Q: What does HSE give for the (010) face of Pb4SnSe4Te (Cm) (film thickness 4.3 Å)?
A: The mean distance to the nearest neighbour is 2.822 Å, the distance between the film's outermost nuclei is 2.231 Å and the shortest distance between two atoms is 2.726 Å.

Task: estimate the SCAN result for a neutral Ge-site vacancy (V_Ge) (site 5 of 11) in SnGe11 (Pm) (24-atom supercell).
Answer: density of states within about 0.4 eV of the Fermi level 0.175 states/eV per atom

Task: estimate the r²SCAN result for the (110) surface of TiMnIrZn (F-43m) (4.2 Å film) (remark: doubtful).
Answer: density of states within about 0.2 eV of the Fermi level 0.724 states/eV per atom, spin polarisation near the Fermi level -41.12 % and largest spin moment on one atom 3.940 μB

Task: estimate the r²SCAN result for Y2Sc4P2As3Sb (Cm).
Answer: transverse speed of sound in a polycrystal 3.401 km/s and elastic Debye temperature 399.3 K

Q: What does HSE give for a (001) film of IrRh2 (about 11 Å thick)?
A: The work function is 5.53 eV.

Task: estimate the r²SCAN+D3(BJ) result for a neutral Pt-site vacancy (V_Pt) (site 3 of 3) in HfPt3Se6Te2 (P3m1) (36-atom supercell).
Answer: mean outward shift of the defect site's first shell of neighbours 0.093 Å and largest shift of a host atom 0.251 Å

Q: What does r²SCAN give for neutral Hf on the Al site (Hf_Al) (site 2 of 2) in Hf12ZrAl3 (P4/mmm) (32-atom supercell)?
A: The density of states within about 0.4 eV of the Fermi level is 0.995 states/eV per atom.

Task: estimate the r²SCAN result for a neutral Ag-site vacancy (V_Ag) (next to 6 Al and 3 Zr) in ZrAgAl (P31m) (27-atom supercell).
Answer: mean outward shift of the defect site's first shell of neighbours -0.131 Å and largest shift of a host atom 0.291 Å

Q: What does HSE give for the (001) face of InSn2 (I4/mmm) (film thickness 14.7 Å) (remark: doubtful: it includes the strain energy of another functional's geometry)?
A: The surface energy is 0.39 J/m2.

Q: What does r²SCAN give for the (11-20) face of MgPbSnSe3 (P3m1) (film thickness 10.3 Å)?
A: The electron affinity is 3.71 eV.

Q: What does BEEF-vdW give for the (110) surface of Au5Cu4Ge (P4/mmm) (6.6 Å film) (remark: doubtful: it includes the strain energy of another functional's geometry)?
A: The surface energy is 0.85 J/m2.

Task: estimate the HSE result for the (010) surface of Ta2SnO6 (C2/m) (5.8 Å film).
Answer: calculated band gap 3.94 eV

Task: estimate the HSE result for a neutral Ru-site vacancy (V_Ru) in RuRhPt6 (P4/mmm) (32-atom supercell).
Answer: density of states within about 0.4 eV of the Fermi level 1.083 states/eV per atom

Q: What does WC give for a neutral Se-site vacancy (V_Se) (site 1 of 2) in CsRhSe2 (R3m) (28-atom cell, chemical potentials of the pure elements) (remark: doubtful: it includes the strain energy of another functional's geometry)?
A: The formation energy is 3.09 eV.

Q: What does GGA-PBEsol give for a Bi atom occupying a Sn lattice site (Bi_Sn) in PbSnO3 (R-3) (on 1 of 8 sublattice sites)?
A: The substitution energy is 2.83 eV.

Q: What does GGA-PBEsol give for BaPtAuBiSb (P2_1/m)?
A: The elastic Debye temperature is 175.5 K.

Q: What does HSE give for the (10-10) face of LuAuIn (P-62m) (film thickness 20.0 Å)?
A: The density of states within about 0.2 eV of the Fermi level is 0.304 states/eV per atom.

Q: What does HSEsol give for the (100) face of Mn2Ni4Zn3 (C2/m) (film thickness 11.2 Å) (remark: doubtful: it includes the strain energy of another functional's geometry)?
A: The surface energy is 1.77 J/m2.

Q: What does r²SCAN+D3(BJ) give for Hf3ZrS2Se6 (Pm)?
A: The volume is 24.7 Å³/atom.

Task: estimate the PET-MAD-S 1.6 (machine-learned potential) result for the (100) face of ZrTaC2 (P4/nmm) (film thickness 4.8 Å).
Answer: surface energy 3.66 J/m2

Task: estimate the GGA-PBEsol result for DyAgCu4 (I-4m2).
Answer: density of states within about 0.4 eV of the Fermi level 1.200 states/eV per atom, spin polarisation near the Fermi level -59.99 % and largest spin moment on one atom 4.765 μB

Q: What does MS1 give for the (10-10) face of hexagonal BaBr2 (P-62m) (film thickness 21.9 Å)?
A: The ionization potential is 6.87 eV.

Q: What does LDA give for a neutral Mo-site vacancy (V_Mo) in BaMo6Te8 (R-3) (30-atom supercell) (remark: doubtful: the average over energy may be far from the value at the Fermi level itself, and can even change the other way)?
A: The density of states within about 0.4 eV of the Fermi level is 0.407 states/eV per atom.

Task: estimate the HSE result for Ti6Ge2Pt (P-62m).
Answer: formation energy -0.67 eV/atom

Q: What does vdW-DF2 give for a neutral O-site vacancy (V_O) in CeCuOS (P4/nmm) (32-atom supercell)?
A: The net spin moment of the cell is 7.996 μB and the largest spin moment on one atom is 0.934 μB.

Q: What does HSE give for MgHgZn2Te2Se2 (C2)?
A: The formation energy is -0.73 eV/atom.

Q: What does LDA give for the (010) surface of RuRhPtAl3 (Amm2) (8.3 Å film)?
A: The density of states within about 0.2 eV of the Fermi level is 0.448 states/eV per atom.

Task: estimate the r²SCAN result for the (10-11) surface of Cu3Al2 (R-3m) (9.3 Å film).
Answer: mean distance to the nearest neighbour 2.486 Å, distance between the film's outermost nuclei 8.297 Å and shortest distance between two atoms 2.441 Å

Task: estimate the optB88-vdW result for the (010) face of Sr3Mg2Al4 (C2/m) (film thickness 4.8 Å).
Answer: density of states within about 0.2 eV of the Fermi level 0.533 states/eV per atom

Q: What does RS-DDH give for neutral In on the Al site (In_Al) (site 2 of 2) in Sc4InAl2N7 (Cm) (42-atom supercell)?
A: The calculated widest gap near the Fermi level is 2.075 eV and the calculated gap between filled and empty levels is 2.075 eV.

Task: estimate the r²SCAN result for the (100) face of RbCuO2 (Cmcm) (film thickness 4.9 Å).
Answer: ionization potential 3.08 eV

Task: estimate the r²SCAN result for a B-for-Zn substitution in Sr2Zn2Sb2O (P6_3/mmc) (1 out of 12).
Answer: substitution energy 2.06 eV